DFT results

Q: What does HISS give for Ti2Ni (No. 139) (-1.2% isotropic strain within the (001) plane) (remark: without LO-TO splitting)?
A: The highest phonon wavenumber at q = 0 (without LO–TO splitting) is 334 cm⁻¹.

Task: estimate the HSE result for Ga2S2Te (No. 109).
Answer: calculated band gap 3.1 eV

Q: What does AM05 give for Ni3AuSn2 (No. 164)?
A: The N(E) within ~0.2 eV of EF is 0.403 states/eV per atom.

Task: estimate the mBEEF result for ZrTaN (No. 129).
Answer: cell volume per atom 14 Å^3/atom

Q: What does ωB97X give for CsCdAs (C2/m) (on the lattice of CsZnAs)?
A: The calculated minimum direct energy gap is 4.789 eV.

Task: estimate the GGA-PBEsol result for Rb2HfCl2Br4 (C2/m).
Answer: static dielectric constant κ 9

Q: What does HSE give for BaAuIn2Ge (I4mm) (on the lattice of BaAuAl2Ge)?
A: The N(E) within ~0.2 eV of EF is 0.228 states/eV per atom.

Task: estimate the PET-OMat-S (machine-learned potential) result for Ag2CdGeSe3Te (No. 8).
Answer: cell volume per atom 29 Å^3/atom

Task: estimate the GGA-PBEsol result for Ag2Pd3Sn2 (No. 160).
Answer: N(E) within ~0.2 eV of EF 0.311 states/eV per atom, shear modulus (VRH average) 28.55 GPa, modulus of elasticity (Hill average) 79.72 GPa, elastic stiffness c11 177.4 GPa, elastic stiffness c12 127.2 GPa and elastic stiffness c13 91.21 GPa

Q: What does GGA-PBEsol give for BaSi6N8O (No. 44) (-3.6% isotropic strain within the (001) plane)?
A: The calculated band gap is 4.2 eV.

Q: What does GGA-PBEsol give for Cs2Ga2BrCl5 (P1)?
A: The calculated band gap is 3.5 eV.

Q: What does OFR2 give for TiRuNiAl (No. 99)?
A: The N(E) within ~0.2 eV of EF is 0.351 states/eV per atom and the Fermi velocity averaged over the Fermi surface is 3.886 10⁵ m/s.